First-principles data

Within DFT-LDA, a substitutional magnesium impurity at the nickel site (Mg_Ni) (site 1 of 2) in SrNi₄O₈ (space group #166) (25% Mg doping) is found to have a density of states within about 0.4 eV of the Fermi energy of 0.115 states/eV per atom, a total spin moment per cell of 0.000 μB and a largest atomic spin magnetic moment of 0.000 μB. A substitutional tantalum impurity at the tungsten site (Ta_W) (12-fold site) in TiW (space group #146) (1/16 substitution) was studied in HSE12s, where its density of states within about 0.4 eV of the Fermi energy equals 0.654 states/eV per atom. A neutral B interstitial in Mg4Au5Al (space group P4/mmm) (40-atom cell) was studied in BEEF-vdW, where its density of states within about 0.4 eV of the Fermi energy equals 0.267 states/eV per atom. A substitutional sulfur impurity at the tellurium site (S_Te) (site 1 of 2) in Ta₂WSe₄Te₂ (space group #156) (1/8 substitution) was studied in rVV10 (remark: doubtful: the cells may differ in a second way, such as a distortion that only some of them made, so their differences needn't come from the stated change), where its density of states within about 0.4 eV of the Fermi energy equals 0.559 states/eV per atom. Within r2SCAN+SOC, a substitutional zirconium impurity at the niobium site (Zr_Nb) in NbVMo₆ (space group #123) (1/4 substitution) is found to have a density of states within about 0.4 eV of the Fermi energy of 0.545 states/eV per atom. Within optPBE-vdW, a substitutional zinc impurity at the palladium site (Zn_Pd) (site 4 of 4) in Pd₉GaSn₂ (space group #123) (2.78% Zn doping) is found to have a density of states within about 0.4 eV of the Fermi energy of 0.452 states/eV per atom. Within vdW-DF-C09, a neutral tin-on-gold antisite defect (Sn_Au) in Zr₆AuSn (space group #200) (32-atom host supercell) is found to have a density of states within about 0.4 eV of the Fermi energy of 0.966 states/eV per atom. Zr₅Ge₃N (space group #193) was studied in r2SCAN+SOC, where its density of states within about 0.4 eV of the Fermi energy equals 0.431 states/eV per atom. A neutral gold-on-copper antisite defect (Au_Cu) in MnAu₅Cu₂ (space group #55) (32-atom host supercell) was studied in DFT (r2SCAN), where its density of states within about 0.4 eV of the Fermi energy equals 0.299 states/eV per atom, its DOS spin polarization near E_F equals -12.44 %, its total spin moment per cell equals 17.85 μB and its largest atomic spin magnetic moment equals 4.305 μB. A substitutional gold impurity at the iridium site (Au_Ir) in SrLaIr (space group #11) (1/8 substitution) was studied in r2SCAN+SOC, where its density of states within about 0.4 eV of the Fermi energy equals 0.608 states/eV per atom. rock-salt TiN was studied in vdW-DF3-opt2, where its density of states within about 0.4 eV of the Fermi energy equals 0.416 states/eV per atom. The neutral palladium vacancy (V_Pd) (site 1 of 2) in CaYPd₆ (space group #187) (24-atom host supercell) was studied in rVV10, where its density of states within about 0.4 eV of the Fermi energy equals 0.679 states/eV per atom. Within r2SCAN+D3(BJ)-ATM, a neutral vanadium-on-tungsten antisite defect in Ta₂V₃W (space group #166) (24-atom host supercell) is found to have a density of states within about 0.4 eV of the Fermi energy of 0.939 states/eV per atom. Within hybrid DFT (HSE06), Si substituting for Sb (next to 2 Sb and 4 Sn) in SnSb3 (space group Pmm2) (1 in 24) (remark: doubtful: the cells may differ in a second way, such as a distortion that only some of them made, so their differences needn't come from the stated change) is found to have a density of states within about 0.4 eV of the Fermi energy of 0.372 states/eV per atom. Within r2SCAN+SOC, Mg₂RhNiSb₂ (space group #15) is found to have a density of states within about 0.4 eV of the Fermi energy of 0.547 states/eV per atom. Within AM05, a substitutional gallium impurity at the gold site (Ga_Au) in Hf₅Co₂Au (space group #140) (1/4 substitution) is found to have a density of states within about 0.4 eV of the Fermi energy of 1.033 states/eV per atom.